Relaxed structures from a DFT study of these cases:
- B on Si's site with added H near the interface of nitrided SiO2 on 4H-SiC(11-20)
- B on Si's site near the interface of nitrided SiO2 on 4H-SiC(11-20)

They can include metastable forms and reference structures, such as a clean host or a free molecule. Learned potentials proposed many of the starting structures, and made any amorphous part.

A periodic cell (BC68H4N12O60Si106, net moment 1 μB), relaxed in HSE06:
251
Lattice="10.6618 0 0 0 10.0772 0 0.2082 1.0451 27.3764" pbc="T T T"
Si 2.636 0.162 0.618
C 2.725 2.122 0.583
Si 8.017 0.394 0.743
Si 0.952 2.872 0.658
Si 9.956 5.378 0.693
Si 6.202 7.806 0.729
C 6.307 9.679 0.72
Si 6.265 2.841 0.803
Si 4.594 5.273 0.8
Si 0.944 7.834 0.787
N 7.849 2.14 0.931
N 0.877 4.633 0.87
N 6.214 4.592 0.917
N 4.634 7.023 0.929
N 10.021 7.125 0.918
N 1.011 9.595 0.873
C 0.043 2.116 2.148
C 8.938 4.656 2.134
C 3.623 9.646 2.142
Si 0.08 0.227 2.188
Si 5.38 0.251 2.216
Si 3.584 2.732 2.218
Si 8.913 2.765 2.191
C 3.585 4.629 2.236
Si 1.822 5.261 2.217
Si 7.168 5.271 2.212
C 1.883 7.141 2.231
C 7.213 7.158 2.163
Si 3.653 7.739 2.223
Si 8.988 7.786 2.194
C 8.968 9.689 2.168
C 5.347 2.133 2.262
Si 2.724 0.205 3.722
Si 8.074 0.235 3.743
C 2.695 2.104 3.739
Si 0.921 2.738 3.733
Si 9.827 5.27 3.733
Si 6.305 7.784 3.74
C 6.292 9.677 3.74
C 8.066 2.137 3.761
Si 6.275 2.753 3.773
C 0.939 4.631 3.758
C 6.289 4.647 3.769
Si 4.5 5.261 3.773
C 4.525 7.162 3.778
C 9.838 7.17 3.758
Si 0.964 7.78 3.763
C 0.944 9.673 3.752
Si 0.065 0.225 5.292
Si 5.399 0.224 5.28
C 0.053 2.119 5.284
C 5.384 2.119 5.295
Si 3.603 2.736 5.283
Si 8.943 2.747 5.296
C 3.609 4.626 5.298
C 8.944 4.637 5.278
Si 1.833 5.259 5.292
Si 7.171 5.268 5.295
C 1.85 7.156 5.294
C 7.184 7.162 5.279
Si 3.627 7.782 5.299
Si 8.957 7.786 5.291
C 3.619 9.672 5.273
C 8.95 9.674 5.283
C 2.72 2.118 6.826
C 8.052 2.12 6.831
Si 0.945 2.742 6.822
Si 6.274 2.744 6.826
C 0.948 4.631 6.827
C 6.28 4.633 6.826
Si 4.504 5.261 6.83
Si 9.838 5.265 6.818
C 4.514 7.158 6.834
C 9.847 7.158 6.821
Si 0.96 7.782 6.825
Si 6.287 7.784 6.811
C 0.953 9.671 6.832
C 6.283 9.671 6.818
Si 2.727 10.302 6.82
Si 8.06 10.303 6.821
C 7.183 7.154 8.338
C 5.382 2.115 8.352
C 10.719 2.117 8.36
Si 3.61 2.744 8.367
Si 8.942 2.74 8.366
C 3.614 4.633 8.362
C 8.946 4.63 8.355
Si 1.84 5.263 8.359
Si 7.171 5.259 8.357
C 1.855 7.157 8.351
Si 3.625 7.784 8.368
Si 8.961 7.779 8.353
C 3.615 9.673 8.363
C 8.951 9.668 8.357
Si 0.065 10.301 8.374
Si 5.39 10.303 8.353
C 2.719 2.125 9.915
C 8.046 2.111 9.9
Si 0.94 2.74 9.9
Si 6.267 2.728 9.885
C 0.951 4.629 9.893
C 6.273 4.613 9.881
Si 4.508 5.266 9.894
Si 9.836 5.254 9.892
C 4.522 7.163 9.907
C 9.873 7.152 9.875
Si 0.987 7.782 9.889
Si 6.284 7.792 9.867
C 0.955 9.671 9.923
C 6.282 9.67 9.883
Si 2.731 10.305 9.911
Si 8.06 10.296 9.892
C 7.292 7.085 11.247
C 5.386 2.108 11.419
C 10.709 2.112 11.432
Si 8.923 2.715 11.449
C 8.937 4.605 11.429
C 3.633 4.659 11.436
Si 7.163 5.235 11.407
Si 1.846 5.26 11.422
C 1.884 7.167 11.416
Si 9.002 7.791 11.406
C 8.942 9.675 11.432
Si 5.404 10.267 11.436
Si 3.603 2.755 11.458
Si 3.681 7.796 11.472
C 3.611 9.685 11.455
Si 10.721 10.296 11.472
Si 9.845 5.274 12.932
C 9.901 7.162 12.937
C 2.664 2.142 13.033
C 8.003 2.094 13.016
Si 0.887 2.715 12.998
Si 6.248 2.752 12.956
C 0.933 4.618 12.961
C 6.263 4.641 12.974
Si 4.509 5.32 12.99
C 4.686 7.222 13.037
Si 1.013 7.787 12.959
C 6.281 9.561 12.976
Si 2.707 10.334 12.999
Si 8.041 10.257 12.994
C 0.95 9.674 13.074
B 6.166 7.918 13.278
N 7.232 7.218 14.063
N 5.226 2.13 14.234
N 2.056 7.103 14.201
N 10.555 2.011 14.304
N 3.498 4.632 14.29
N 9.003 9.583 14.322
Si 1.884 5.377 14.385
Si 7.201 5.435 14.373
Si 8.88 7.84 14.351
Si 5.345 10.44 14.36
Si 8.966 2.769 14.501
Si 3.65 2.879 14.45
C 8.959 4.688 14.5
Si 3.619 7.83 14.467
C 3.644 9.692 14.478
Si 10.586 10.335 14.55
H 3.132 10.046 15.38
O 6.333 10.119 15.586
O 6.436 5.075 15.748
O 0.874 5.219 15.68
O 9.502 7.117 15.692
H 8.395 2.292 15.778
Si 9.928 5.53 15.87
O 4.174 7.345 15.915
O 3.163 2.543 15.986
O 0.421 9.917 16.075
O 4.157 4.71 17.094
Si 5.733 5.099 17.184
Si 6.372 10.029 17.167
Si 3.346 3.35 17.396
O 9.529 5.104 17.379
Si 4.617 7.619 17.439
O 5.109 9.144 17.63
O 7.74 9.341 17.606
Si 0.519 9.993 17.707
O 6.405 1.427 17.764
O 5.819 6.592 17.781
O 0.412 1.464 18.117
O 1.913 3.595 18.067
O 6.431 4.019 18.153
O 1.928 9.431 18.266
O 4.239 2.554 18.497
O 3.406 7.348 18.468
O 10.056 9.184 18.558
Si 5.848 2.609 18.677
Si 0.945 2.693 18.998
Si 9.862 5.053 18.956
Si 8.509 9.31 19.016
O 0.425 6.058 19.312
Si 2.721 8.516 19.345
O 10.308 3.564 19.392
O 7.889 8.055 19.815
O 8.608 5.52 19.878
O 8.256 10.621 19.939
O 3.915 9.324 20.064
O 6.338 2.401 20.186
O 1.785 2.21 20.287
O 1.771 7.911 20.507
Si 0.649 6.787 20.744
Si 8.426 6.876 20.763
Si 7.198 1.256 20.943
O 9.892 7.399 21.236
O 6.12 10.211 21.418
Si 4.546 9.813 21.462
O 3.722 1.066 21.819
Si 2.333 1.865 21.751
O 1.023 5.712 21.9
O 7.459 6.627 22.022
O 8.039 1.995 22.114
O 1.169 0.995 22.478
O 4.321 8.626 22.534
O 2.651 3.183 22.638
O 9.674 4.13 22.67
Si 8.314 3.294 23.049
O 6.995 4.239 22.956
Si 0.178 5.167 23.174
Si 6.838 5.818 23.293
O 5.304 6.337 23.548
Si 4.941 7.912 23.837
O 10.186 6.379 23.989
O 6.396 8.548 24.068
Si 1.015 10.863 24.073
Si 2.317 3.406 24.204
O 1.208 4.559 24.249
O 10.128 10.741 24.442
O 1.894 9.607 24.537
O 8.564 2.789 24.572
O 7.694 6.009 24.664
O 1.642 2.076 24.821
O 7.557 10.527 25.037
O 3.597 3.748 25.11
Si 9.101 6.672 25.127
O 3.998 8.247 25.121
O 8.887 8.27 25.07
Si 8.886 1.342 25.204
Si 7.431 8.939 25.215
Si 2.841 9.185 25.773
Si 4.045 3.987 26.64
O 9.54 6.13 26.589
O 6.902 8.401 26.635
O 3.387 10.494 26.626
O 9.164 1.329 26.789
H 0.421 3.609 26.798
O 1.891 8.374 26.802
O 5.594 3.466 26.851
O 4.118 5.612 26.869
H 5.975 11.071 27.207

A periodic cell (BC68H4N12O60Si106, charge -1), relaxed in HSE06:
251
Lattice="10.6618 0 0 0 10.0772 0 0.2082 1.0451 27.3764" pbc="T T T"
Si 2.633 0.166 0.622
C 2.722 2.127 0.584
Si 8.013 0.401 0.747
Si 0.948 2.878 0.663
Si 9.952 5.384 0.7
Si 6.2 7.812 0.736
C 6.303 9.685 0.722
Si 6.261 2.848 0.808
Si 4.59 5.279 0.805
Si 0.94 7.839 0.792
N 7.846 2.148 0.931
N 0.874 4.639 0.871
N 6.21 4.599 0.919
N 4.629 7.03 0.928
N 10.016 7.132 0.918
N 1.007 9.601 0.871
C 0.038 2.122 2.148
C 8.933 4.663 2.136
C 3.62 9.653 2.142
Si 0.076 0.233 2.192
Si 5.376 0.257 2.221
Si 3.58 2.739 2.223
Si 8.908 2.772 2.196
C 3.58 4.636 2.238
Si 1.817 5.267 2.223
Si 7.164 5.278 2.219
C 1.879 7.148 2.233
C 7.209 7.165 2.168
Si 3.65 7.746 2.228
Si 8.984 7.793 2.2
C 8.964 9.696 2.168
C 5.343 2.14 2.264
Si 2.719 0.212 3.728
Si 8.069 0.242 3.749
C 2.69 2.111 3.739
Si 0.916 2.746 3.74
Si 9.821 5.277 3.741
C 6.287 9.685 3.741
C 8.062 2.145 3.762
Si 6.27 2.761 3.781
C 0.934 4.639 3.76
C 6.285 4.655 3.773
Si 4.495 5.269 3.78
C 4.52 7.169 3.779
C 9.833 7.178 3.762
Si 0.959 7.787 3.77
Si 6.301 7.792 3.752
C 0.939 9.681 3.752
Si 0.06 0.233 5.298
Si 5.394 0.232 5.288
C 0.047 2.127 5.284
C 5.379 2.128 5.297
Si 3.598 2.744 5.29
Si 8.937 2.755 5.304
C 3.604 4.634 5.299
C 8.938 4.645 5.28
Si 1.827 5.267 5.3
Si 7.165 5.278 5.307
C 1.844 7.164 5.295
C 7.177 7.171 5.288
Si 3.622 7.79 5.307
Si 8.951 7.794 5.301
C 3.615 9.679 5.272
C 8.945 9.682 5.284
C 2.714 2.126 6.825
C 8.046 2.13 6.831
Si 0.939 2.75 6.829
Si 6.269 2.755 6.836
C 0.941 4.639 6.828
C 6.274 4.644 6.832
Si 4.497 5.271 6.838
Si 9.83 5.274 6.828
C 4.506 7.166 6.834
C 9.838 7.167 6.826
Si 0.952 7.79 6.834
Si 6.282 7.792 6.835
C 0.948 9.679 6.831
C 6.278 9.68 6.817
Si 2.722 10.309 6.826
Si 8.054 10.313 6.829
C 5.378 2.13 8.355
C 10.712 2.125 8.358
Si 3.604 2.752 8.373
Si 8.936 2.751 8.374
C 3.606 4.641 8.362
C 8.939 4.639 8.357
Si 1.831 5.272 8.367
Si 7.165 5.276 8.373
C 1.84 7.166 8.355
C 7.175 7.167 8.359
Si 3.618 7.791 8.377
Si 8.947 7.788 8.368
C 3.611 9.681 8.358
C 8.946 9.679 8.356
Si 5.388 10.312 8.36
Si 10.72 10.308 8.38
C 2.711 2.126 9.909
C 8.041 2.126 9.901
Si 0.933 2.747 9.906
Si 6.265 2.755 9.897
C 0.938 4.636 9.892
C 6.275 4.646 9.897
Si 4.503 5.277 9.898
Si 9.821 5.269 9.904
C 4.516 7.17 9.895
C 9.836 7.162 9.892
Si 0.958 7.785 9.9
Si 6.294 7.79 9.922
C 0.95 9.676 9.919
C 6.281 9.679 9.871
Si 2.728 10.305 9.914
Si 8.054 10.307 9.9
C 5.383 2.123 11.412
C 10.7 2.12 11.431
C 3.624 4.65 11.426
C 8.916 4.636 11.434
Si 1.842 5.263 11.423
Si 7.14 5.314 11.448
C 1.873 7.168 11.404
Si 8.932 7.787 11.432
C 3.616 9.685 11.444
C 8.945 9.681 11.425
Si 5.417 10.281 11.428
Si 8.912 2.738 11.457
Si 3.6 2.755 11.454
C 7.134 7.209 11.48
Si 3.677 7.785 11.467
Si 10.714 10.298 11.473
Si 9.843 5.284 12.939
C 9.903 7.167 12.938
B 6.341 7.773 12.915
C 6.302 9.568 12.923
C 2.664 2.133 13.026
C 8.008 2.102 13.017
Si 0.888 2.713 12.998
Si 6.25 2.756 12.96
C 0.932 4.616 12.959
C 6.262 4.635 12.992
Si 4.51 5.315 12.976
C 4.693 7.197 12.983
Si 1.012 7.78 12.957
Si 2.715 10.323 12.993
Si 8.038 10.258 12.983
C 0.955 9.671 13.068
N 7.265 7.171 14.12
N 5.228 2.105 14.223
N 2.076 7.094 14.184
N 10.561 1.999 14.302
N 3.504 4.618 14.284
N 9.001 9.572 14.316
Si 5.372 10.398 14.313
Si 3.662 2.863 14.437
Si 1.897 5.373 14.377
Si 7.215 5.443 14.393
Si 3.67 7.804 14.415
Si 8.864 7.811 14.365
Si 8.975 2.766 14.5
C 8.977 4.673 14.509
C 3.666 9.667 14.454
Si 10.577 10.321 14.536
H 3.168 10.007 15.368
O 6.344 10.116 15.569
O 0.899 5.204 15.684
O 9.555 7.112 15.701
H 8.405 2.278 15.775
O 6.465 4.996 15.768
Si 9.952 5.521 15.86
O 4.191 7.326 15.888
O 3.164 2.529 15.976
O 0.419 9.913 16.072
O 4.163 4.693 17.102
Si 6.38 10.017 17.14
Si 5.744 5.074 17.181
Si 3.349 3.332 17.38
O 9.551 5.088 17.377
Si 4.632 7.601 17.403
O 5.125 9.125 17.618
O 7.75 9.338 17.597
Si 0.521 9.983 17.694
O 6.41 1.408 17.769
O 5.826 6.572 17.771
O 0.41 1.45 18.128
O 1.918 3.581 18.065
O 6.42 4.008 18.189
O 1.933 9.429 18.264
O 3.42 7.343 18.445
O 4.231 2.526 18.487
O 10.064 9.175 18.562
Si 5.838 2.587 18.674
Si 9.876 5.042 18.947
Si 0.951 2.681 18.993
Si 8.515 9.302 19.003
O 0.439 6.047 19.31
Si 2.736 8.505 19.322
O 10.322 3.557 19.404
O 7.897 8.047 19.811
O 8.626 5.512 19.878
O 8.258 10.607 19.942
O 3.926 9.313 20.058
O 6.317 2.371 20.19
O 1.792 2.203 20.289
O 1.792 7.899 20.495
Si 0.663 6.783 20.733
Si 8.44 6.872 20.753
Si 7.195 1.24 20.937
O 9.906 7.396 21.23
O 6.125 10.192 21.433
Si 4.55 9.798 21.456
Si 2.339 1.856 21.748
O 3.723 1.048 21.824
O 1.031 5.713 21.9
O 7.474 6.625 22.019
O 8.038 1.99 22.107
O 1.17 0.996 22.482
O 4.319 8.615 22.533
O 2.663 3.172 22.641
O 9.675 4.129 22.665
Si 8.316 3.289 23.038
O 6.998 4.237 22.95
Si 0.18 5.166 23.167
Si 6.847 5.818 23.285
O 5.312 6.335 23.545
Si 4.941 7.908 23.837
O 10.19 6.375 23.99
O 6.394 8.546 24.074
Si 1.018 10.862 24.076
Si 2.322 3.403 24.203
O 1.209 4.553 24.241
O 10.132 10.741 24.448
O 1.897 9.606 24.538
O 8.565 2.786 24.563
O 7.698 6.005 24.66
O 1.646 2.075 24.824
O 7.56 10.525 25.031
O 3.597 3.753 25.113
Si 9.104 6.67 25.127
O 3.996 8.244 25.122
O 8.886 8.267 25.066
Si 8.886 1.344 25.204
Si 7.431 8.939 25.218
Si 2.841 9.185 25.778
Si 4.042 3.993 26.646
O 9.541 6.134 26.59
O 6.906 8.407 26.64
O 3.385 10.496 26.627
O 9.157 1.336 26.788
H 0.421 3.618 26.799
O 1.886 8.378 26.804
O 5.592 3.473 26.853
O 4.115 5.618 26.87
H 5.971 11.076 27.209

A periodic cell (BC68H5N12O60Si106, charge -2), relaxed in r2SCAN:
252
Lattice="10.6618 0 0 0 10.0772 0 0.2082 1.0451 27.3764" pbc="T T T"
Si 2.634 0.172 0.598
C 2.719 2.134 0.558
Si 0.944 2.883 0.635
Si 8.015 0.406 0.723
Si 9.95 5.388 0.675
Si 6.198 7.818 0.713
C 6.301 9.693 0.698
Si 6.26 2.857 0.781
N 0.875 4.646 0.85
Si 4.584 5.29 0.779
Si 0.937 7.843 0.769
N 1.004 9.607 0.846
N 7.846 2.156 0.904
N 6.207 4.609 0.894
N 4.622 7.042 0.903
N 10.009 7.139 0.893
C 0.035 2.13 2.127
C 8.93 4.671 2.116
C 3.615 9.662 2.125
Si 0.072 0.24 2.17
Si 5.373 0.266 2.2
C 5.342 2.149 2.24
Si 3.577 2.748 2.203
Si 8.905 2.78 2.175
C 3.578 4.645 2.217
Si 1.815 5.275 2.206
Si 7.16 5.287 2.199
C 1.871 7.156 2.217
C 7.202 7.174 2.152
Si 3.643 7.756 2.21
Si 8.978 7.801 2.18
C 8.958 9.703 2.151
Si 2.714 0.221 3.714
Si 8.064 0.25 3.735
C 2.687 2.121 3.721
C 8.057 2.154 3.744
Si 0.911 2.754 3.724
C 0.929 4.648 3.744
Si 9.815 5.286 3.728
C 9.825 7.187 3.745
Si 6.294 7.801 3.739
C 0.933 9.69 3.735
C 6.281 9.694 3.724
Si 6.264 2.77 3.764
C 6.28 4.664 3.755
Si 4.489 5.277 3.766
C 4.512 7.178 3.763
Si 0.953 7.796 3.757
Si 0.054 0.241 5.287
Si 5.388 0.241 5.277
C 0.042 2.136 5.269
C 5.374 2.137 5.282
Si 3.592 2.753 5.279
Si 8.93 2.764 5.292
C 3.597 4.644 5.286
C 8.931 4.654 5.267
Si 1.819 5.275 5.291
Si 7.156 5.286 5.296
C 1.835 7.173 5.284
C 7.168 7.181 5.275
Si 3.615 7.799 5.297
Si 8.943 7.802 5.291
C 3.607 9.688 5.26
C 8.938 9.691 5.272
C 2.707 2.135 6.813
C 8.039 2.14 6.82
Si 0.931 2.759 6.822
Si 6.26 2.764 6.829
C 0.932 4.648 6.819
C 6.266 4.653 6.822
Si 4.488 5.28 6.833
Si 9.82 5.283 6.824
C 4.495 7.176 6.826
C 9.828 7.177 6.817
Si 0.942 7.798 6.829
Si 6.273 7.801 6.828
C 0.939 9.688 6.821
C 6.269 9.69 6.807
Si 2.715 10.318 6.822
Si 8.046 10.321 6.824
C 5.37 2.14 8.346
C 1.829 7.175 8.349
C 10.704 2.135 8.351
Si 3.594 2.761 8.371
Si 8.926 2.76 8.373
C 8.929 4.648 8.351
C 3.596 4.65 8.356
Si 1.82 5.281 8.368
Si 7.153 5.286 8.372
C 7.163 7.177 8.351
Si 3.608 7.8 8.378
Si 8.937 7.797 8.367
C 3.601 9.691 8.353
C 8.936 9.688 8.35
Si 5.379 10.321 8.359
Si 10.711 10.317 8.378
C 2.7 2.136 9.903
C 8.031 2.136 9.897
Si 0.921 2.756 9.909
Si 6.254 2.765 9.897
C 0.926 4.645 9.892
C 6.263 4.656 9.894
Si 4.49 5.287 9.904
Si 9.809 5.278 9.909
C 4.502 7.181 9.895
C 9.824 7.172 9.89
Si 0.947 7.794 9.905
Si 6.281 7.801 9.922
C 0.938 9.686 9.916
C 6.269 9.689 9.869
Si 2.717 10.314 9.92
Si 8.043 10.316 9.904
C 5.372 2.134 11.407
C 10.687 2.13 11.432
C 8.904 4.645 11.436
C 3.611 4.659 11.428
Si 1.829 5.272 11.435
C 1.858 7.177 11.406
Si 8.918 7.797 11.441
C 3.603 9.694 11.448
C 8.931 9.691 11.428
Si 5.405 10.292 11.438
Si 8.899 2.748 11.465
Si 3.587 2.764 11.458
Si 7.126 5.325 11.457
C 7.122 7.218 11.472
Si 3.664 7.794 11.482
Si 10.702 10.307 11.48
C 9.887 7.175 12.946
B 6.322 7.783 12.928
C 6.284 9.585 12.931
C 2.648 2.141 13.021
C 7.995 2.112 13.021
Si 0.875 2.723 13.01
Si 6.235 2.774 12.967
C 0.917 4.626 12.969
C 6.248 4.65 12.998
Si 4.496 5.329 12.994
Si 9.827 5.292 12.954
C 4.669 7.208 12.997
Si 0.998 7.787 12.97
Si 2.705 10.33 13.013
Si 8.019 10.268 12.999
C 0.942 9.678 13.07
N 7.257 7.174 14.111
N 5.203 2.133 14.209
N 2.053 7.103 14.193
N 10.548 2.004 14.311
N 3.485 4.627 14.289
N 8.987 9.578 14.322
Si 5.363 10.422 14.339
Si 3.64 2.873 14.443
Si 1.883 5.385 14.403
Si 7.188 5.453 14.423
Si 8.847 7.817 14.387
Si 8.956 2.771 14.52
C 8.957 4.676 14.518
Si 3.661 7.804 14.473
C 3.659 9.677 14.473
Si 10.567 10.321 14.551
H 3.165 10.019 15.392
O 6.363 10.256 15.572
O 0.881 5.194 15.702
O 9.54 7.106 15.718
H 8.382 2.276 15.788
O 6.438 5.032 15.792
Si 9.93 5.51 15.88
O 4.111 7.304 15.936
O 3.121 2.504 15.959
O 0.41 9.884 16.067
H 6.2 8.121 16.465
O 4.181 4.628 17.101
Si 6.381 9.897 17.129
Si 5.749 5.052 17.247
Si 4.933 7.733 17.32
Si 3.379 3.272 17.382
O 9.522 5.038 17.383
O 7.826 9.322 17.587
Si 0.555 9.931 17.697
O 6.557 1.331 17.774
O 5.003 9.353 17.803
O 5.855 6.477 17.941
O 0.425 1.405 18.122
O 1.95 3.535 18.08
O 6.457 3.924 18.165
O 1.977 9.386 18.208
O 4.278 2.417 18.435
O 3.64 7.388 18.409
Si 5.897 2.483 18.625
O 10.116 9.122 18.592
Si 0.975 2.63 18.989
Si 9.877 4.982 18.951
Si 8.553 9.275 19
Si 2.85 8.474 19.24
O 0.452 5.985 19.272
O 10.34 3.5 19.412
O 7.921 8.015 19.805
O 8.645 5.459 19.908
O 8.311 10.558 19.982
O 3.853 9.398 20.121
O 6.325 2.315 20.181
O 1.833 2.143 20.278
O 1.867 7.828 20.399
Si 0.718 6.756 20.669
Si 8.48 6.849 20.743
Si 7.212 1.198 20.931
O 9.961 7.371 21.192
Si 4.555 9.812 21.481
O 6.147 10.156 21.465
Si 2.369 1.837 21.747
O 3.776 1.08 21.932
O 1.068 5.694 21.871
O 7.529 6.624 22.036
O 8.05 1.963 22.113
O 1.188 0.976 22.476
O 2.623 3.188 22.62
O 9.692 4.118 22.635
O 4.314 8.609 22.552
O 7.014 4.224 22.943
Si 8.334 3.275 23.013
Si 0.196 5.165 23.126
Si 6.869 5.806 23.273
O 5.332 6.32 23.542
Si 4.958 7.894 23.831
O 10.191 6.378 23.946
O 6.412 8.537 24.065
Si 1.037 10.848 24.065
Si 2.305 3.405 24.185
O 1.194 4.559 24.245
O 10.151 10.716 24.447
O 1.923 9.593 24.529
O 8.6 2.79 24.552
O 7.705 5.991 24.666
O 1.651 2.068 24.823
O 7.575 10.526 25.026
O 3.594 3.758 25.084
Si 9.118 6.662 25.096
O 4.027 8.222 25.139
O 8.907 8.264 25.055
Si 8.908 1.342 25.186
Si 7.45 8.936 25.202
Si 2.866 9.171 25.768
Si 4.037 3.999 26.614
O 9.557 6.125 26.564
O 6.922 8.401 26.628
O 3.402 10.493 26.616
O 9.176 1.335 26.778
O 5.59 3.48 26.825
H 0.411 3.622 26.774
O 4.109 5.627 26.844
O 1.898 8.37 26.794
H 5.969 11.081 27.184
